Simulation summary

ordered Ga0.25Al0.75N in I-42m, (102)-oriented surface by r2SCAN meta-GGA => ionization energy 5.8 eV
Cd2SiO4 (cadmium orthosilicate) in Fddd, (111)-oriented surface by r2SCAN meta-GGA => ionization energy 5.4 eV
AgHgVO4 in C2/c, (010)-oriented surface by r2SCAN meta-GGA => ionization energy 6.0 eV
Ni6Cr2O9 in P-31m, (2-1-12)-oriented surface by r2SCAN meta-GGA => ionization energy 4.6 eV